Calculated properties

[r2SCAN] cesium nickel arsenide (Cs₄NiAs₂) (space group R-3m, no. 166): theoretical widest gap in the density of states around E_F = 0.755 eV, theoretical energy gap between occupied and unoccupied states = 0.755 eV
[HSE06] tantalum chromium oxide (Ta₂Cr₂O₁₁) (space group R-3m, no. 166), S atom occupying an O lattice site (S_{O}) (site 3 of 3), sublattice concentration 1/22: theoretical widest gap in the density of states around E_F = 1.995 eV, theoretical energy gap between occupied and unoccupied states = 1.995 eV
[HSE06+D3] SrI₂ (strontium iodide) (space group R-3m, no. 166): theoretical widest gap in the density of states around E_F = 4.798 eV, theoretical energy gap between occupied and unoccupied states = 4.798 eV
[HSE06] potassium copper hydride (KCuH₂) (space group I-42d, no. 122), neutral H vacancy defect (Vac_{H}), simulation box of 32 atoms (remark: doubtful): theoretical widest gap in the density of states around E_F = 0.923 eV